compound	symmetry	case	theory	remark	lowest plasmon excitation energy (polarization-averaged or polarized along the best-conducting direction) [eV]
Au3Pd2Sr3	Cmcm	-	r²SCAN, for the best-conducting or the mean polarisation	above a zero of ε1 at 2.06 eV that is too damped to count	8.44
InMgLi	P3m1	-	r²SCAN, for the best-conducting or the mean polarisation	-	11.30
YGe2	Cmmm	wavelength: 633, thickness: 10	PBEsol, for the best-conducting or the mean polarisation	above a zero of ε1 at 1.35 eV that is too damped to count	15.53
ZrSnTe	P4/nmm	-	r²SCAN, for the best-conducting or the mean polarisation	above a zero of ε1 at 0.77 eV that is too damped to count	17.26
In5Pu	Cmmm	-	r²SCAN, for the best-conducting or the mean polarisation	-	11.77
Zn9Cu7	Pm-3m	wavelength: 633, thickness: 10	r²SCAN, for the best-conducting or the mean polarisation	-	2.41
Nb3As	P4_2/n	-	r²SCAN, for the best-conducting or the mean polarisation	above a zero of ε1 at 1.38 eV that is too damped to count	21.35
μ-phase Fe6Ta7	-	-	r²SCAN, for the best-conducting or the mean polarisation	above a zero of ε1 at 0.21 eV that is too damped to count	21.23
Zr5HfN4	C2/m	-	r²SCAN, for the best-conducting or the mean polarisation	above a zero of ε1 at 1.42 eV that is too damped to count	15.63
BiSc2Te	Pbcm	-	r²SCAN+rVV10, for the best-conducting or the mean polarisation	above a zero of ε1 at 0.84 eV that is too damped to count	16.24
Cu2YGe2	I4/mmm	-	r²SCAN+rVV10, for the best-conducting or the mean polarisation	above a zero of ε1 at 0.92 eV that is too damped to count	16.07
Nb3SiC	Cmcm	-	r²SCAN+rVV10, for the best-conducting or the mean polarisation	above a zero of ε1 at 1.18 eV that is too damped to count	20.38
white tin (Sn)	-	-	r²SCAN, for the best-conducting or the mean polarisation	-	13.69
Cu9Mg2Sr	P6_3/mmc	-	r²SCAN, for the best-conducting or the mean polarisation	-	9.41
GaAg2Ca	Pnma	-	r²SCAN, for the best-conducting or the mean polarisation	above a zero of ε1 at 0.81 eV that is too damped to count	9.53
Ti2CN	R-3m	-	r²SCAN, for the best-conducting or the mean polarisation	above a zero of ε1 at 1.72 eV that is too damped to count	12.21
SnTl3Ba2	Cm	-	r²SCAN, for the best-conducting or the mean polarisation	above a zero of ε1 at 0.51 eV that is too damped to count	9.35
CuNi2Ca2	Immm	-	r²SCAN+rVV10, for the best-conducting or the mean polarisation	-	7.70
Re2BiO6	C2/c	-	r²SCAN, for the best-conducting or the mean polarisation	above a zero of ε1 at 1.42 eV that is too damped to count	11.46
Tm3Sb	P4_2/n	wavelength: 633, thickness: 10	PBEsol, for the best-conducting or the mean polarisation	above a zero of ε1 at 2.39 eV that is too damped to count	14.25
Fe2HoSi2	I4/mmm	-	r²SCAN, for the best-conducting or the mean polarisation	above a zero of ε1 at 1.92 eV that is too damped to count	17.13
MgCu4Sn	F-43m	-	r²SCAN, for the best-conducting or the mean polarisation	above a zero of ε1 at 0.58 eV that is too damped to count	13.33
Mo4VSi3	I4/mcm	-	r²SCAN, for the best-conducting or the mean polarisation	above a zero of ε1 at 0.30 eV that is too damped to count	22.10
beta-V2N	P-31m	-	r²SCAN, for the best-conducting or the mean polarisation	above a zero of ε1 at 0.53 eV that is too damped to count	13.94
beta-Cu3Ti	-	-	r²SCAN, for the best-conducting or the mean polarisation	above a zero of ε1 at 2.24 eV that is too damped to count	6.40
PtSrO3	Pm-3m	-	r²SCAN, for the best-conducting or the mean polarisation	above a zero of ε1 at 2.34 eV that is too damped to count	10.58
InPbBi	Pnma	-	r²SCAN+rVV10, for the best-conducting or the mean polarisation	-	11.94
IrZrGe	Pnma	wavelength: 633, thickness: 10	r²SCAN, for the best-conducting or the mean polarisation	above a zero of ε1 at 0.82 eV that is too damped to count	20.76
delafossite PdCoO2	R-3m	-	r²SCAN, for the best-conducting or the mean polarisation	above a zero of ε1 at 1.03 eV that is too damped to count	8.68
GaBa3O	Pm-3m	-	r²SCAN+rVV10, for the best-conducting or the mean polarisation	above a zero of ε1 at 1.19 eV that is too damped to count	6.24
antiperovskite SnPr3N	-	-	r²SCAN, for the best-conducting or the mean polarisation	above a zero of ε1 at 0.77 eV that is too damped to count	6.40
CaRh6As4	P-6m2	-	r²SCAN, for the best-conducting or the mean polarisation	above a zero of ε1 at 0.65 eV that is too damped to count	21.51